## BiLa4Sb3 (#221)
PW91 results
remark: doubtful: it includes the strain energy of another functional's geometry
alloy formation enthalpy from the Fm-3m parent compounds LaSb and LaBi: 2.554 meV/atom